First-principles data

formula  case  functional  remark  result
supported Mn_3 cluster on bare GaN(10-10)  lowest-energy structure found, unreacted with the surface  DFT-PBEsol  the same calculation in r2SCAN+rVV10 missed its lab check; the intact adatom is only metastable  energy per atom to break the cluster up completely into isolated adatoms on the surface 0.26 eV; detachment energy of one atom to an isolated adatom 0.21 eV
Ti_2 cluster on the clean m-HfO2(-111) surface  lowest-energy structure found, unreacted with the surface  rev-vdW-DF2  the same calculation in r2SCAN+rVV10 missed its lab check; rests on an intact structure that is metastable against reacting with the surface  energy per atom to break the cluster up completely into isolated adatoms on the surface 0.58 eV; detachment energy of one atom to an isolated adatom 1.16 eV; formation energy per metal atom (reference: bulk metal) 1.92 eV; per-atom atomisation energy of the adsorbed cluster into gas-phase atoms, leaving the clean slab 3.47 eV
Bi_3 on Mo(110)-(2×1)-O (0.5 ML, threefold hollow sites)  lowest-energy structure found, unreacted with the surface  r²SCAN+rVV10  this method missed its lab check  energy per atom to break the cluster up completely into isolated adatoms on the surface -0.05 eV; detachment energy of one atom to an isolated adatom -0.09 eV; per-atom atomisation energy of the adsorbed cluster into gas-phase atoms, leaving the clean slab 2.87 eV
4-atom Mg cluster on H-covered Si(100)-(2×1), each dimer atom bearing one H  lowest-energy structure found, unreacted with the surface  rev-vdW-DF2  the same calculation in r2SCAN+rVV10 missed its lab check; the intact adatom is only metastable; rests on an intact structure that is metastable against reacting with the surface  energy per atom to break the cluster up completely into isolated adatoms on the surface 0.16 eV; detachment energy of one atom to an isolated adatom 0.16 eV
supported Zn_2 cluster on bare TiC(100)  lowest-energy structure found, unreacted with the surface  DFT-PBEsol  the same calculation in r2SCAN+rVV10 missed its lab check  energy per atom to break the cluster up completely into isolated adatoms on the surface 0.50 eV; detachment energy of one atom to an isolated adatom 0.99 eV; formation energy per metal atom (reference: bulk metal) 0.70 eV; per-atom atomisation energy of the adsorbed cluster into gas-phase atoms, leaving the clean slab 0.88 eV
supported Sb_2 cluster on hydroxylated α-Al2O3(0001) at a bridging-OH density of 15.3 nm⁻²  lowest-energy structure found, unreacted with the surface  HSE06+D3(BJ)//r²SCAN+rVV10  the same calculation in r2SCAN+rVV10 missed its lab check; the flat form isn't level  energy per atom to break the cluster up completely into isolated adatoms on the surface 1.20 eV; detachment energy of one atom to an isolated adatom 2.39 eV; per-atom atomisation energy of the adsorbed cluster into gas-phase atoms, leaving the clean slab 1.80 eV
Pd5/Al(111)  lowest-energy structure found, unreacted with the surface  DFT-PBEsol  the same calculation in r2SCAN+rVV10 missed its lab check; a larger cell may hold a lower, longer shape; rests on an intact structure that is metastable against reacting with the surface  energy per atom to break the cluster up completely into isolated adatoms on the surface 0.22 eV; detachment energy of one atom to an isolated adatom 0.32 eV; formation energy per metal atom (reference: bulk metal) -0.45 eV; per-atom atomisation energy of the adsorbed cluster into gas-phase atoms, leaving the clean slab 4.90 eV; fragmentation energy into adsorbed clusters of 3 and 2 atoms 0.43 eV
4-atom Nb cluster on TiN(111) terminated by a complete O layer at the positions of the next N layer  lowest-energy structure found, unreacted with the surface  DFT-PBEsol  the same calculation in r2SCAN+rVV10 missed its lab check; rests on an intact structure that is metastable against reacting with the surface; an idealized termination  energy per atom to break the cluster up completely into isolated adatoms on the surface -0.19 eV; detachment energy of one atom to an isolated adatom -0.14 eV; formation energy per metal atom (reference: bulk metal) 1.79 eV